DFT results

Crystal; System; Functional; Remark; XPS chemical shift of In 3d5/2 from the substrate component [eV]
clean In2O3(111) (bixbyite, space group Ia-3); "surface In atom (bonded to 6 O; 1.0 Å below the adsorbate-free surface's top heavy atom) beside reacted WF6 (split into F5W (on In and O) and F (on In)), 0.56 nm⁻² coverage"; HSE06 ΔSCF on r²SCAN+rVV10 geometries; "its lab check passed, but had no case like this; other products may be lower"; 0.08